DFT results

According to r²SCAN+rVV10 with HSE06 band edges, a bilayer with LaOI on top of SnSe2 (remark: this method failed a lab check: barrier for holes) has a hole barrier from the lower sheet into the upper of 0.483 eV.

At the r²SCAN+rVV10 level, a Nb2Se3 (10-1)/Cr2AlC (0001) stack shows a work of separation of 2.30 J/m², a shortest distance across of 2.34 Å and a contact potential of 0.0920 eV.

At the r2SCAN level, Ru on InGaAs2 (110) shows an interface energy of 1.05 J/m².

At the r²SCAN+rVV10 level, a PbZrO3 (100)/LiC (101) stack shows a work of separation of 0.604 J/m², a shortest distance across of 1.83 Å and an interface dipole of 0.562 eV.

According to r2SCAN, Ta2VO6 (space group No. 136) has a largest atomic moment of 2.06 μB, a magnetisation of 0.00 T and a lead of parallel spins over the best other order of -16 meV per magnetic atom.

According to r²SCAN+rVV10, a NaHoS2 (10-14)/Si (110) stack, fit 3 has a work of separation of 0.753 J/m², a shortest distance across of 2.25 Å and an interface dipole of -1.89 eV.

According to r²SCAN+rVV10, Pm-3m TmAu(111) on R-3c Al2O3(0001) (remark: this method failed a lab check: work of separation) has a work of separation of 3.34 J/m².

According to r2SCAN, Zr on amorphous ZrO2 (remark: a learned potential made the glass; this method failed a lab check: effective work function on HfO₂) has an effective work function of 3.66 eV.

According to r²SCAN+rVV10 with HSE06 band edges, a film of MnIr (112) on SrTiO3 (110) (remark: this method failed a lab check: a barrier's change between two metals on one substrate) has an electron barrier of 0.404 eV and a hole barrier of 2.93 eV.

At the r2SCAN level, CaAgTl (space group P-6m2) shows a density of 7.78 g/cm³, an energy above competing phases of 2 meV/atom, a cohesive energy of 2.70 eV/atom and a states at Fermi level of 0.45 per eV per atom.

According to r²SCAN+rVV10, Pm-3m TiRu(110) on C2/m SrBi2O4(100), fit 2 (remark: this method failed a lab check: work of separation) has a work of separation of 1.94 J/m².

According to r²SCAN+rVV10, a CdCN2 (01-12)/rhombohedral Al2O3 (01-12) stack has a work of separation of 0.974 J/m², a shortest distance across of 1.98 Å and an interface dipole of -0.651 eV.

At the r²SCAN+rVV10 with HSE06 band edges level, the Cd (0001)/SrHfO3 (001) interface shows an electron barrier of 2.03 eV.

According to r²SCAN+rVV10, a BaCO3 (101)/CuCl (110) stack has a work of separation of 0.362 J/m², a shortest distance across of 1.91 Å and an interface dipole of -0.931 eV.

At the r²SCAN+rVV10 level, a β-W (100)/AgYTe2 (001) stack (remark: this method failed a lab check: work of separation) shows a work of separation of 2.13 J/m².

According to r²SCAN+rVV10, a GdNbO4 (010)/CaO2 (001) stack has a work of separation of 0.706 J/m², a shortest distance across of 2.33 Å and an interface dipole of 0.00450 eV.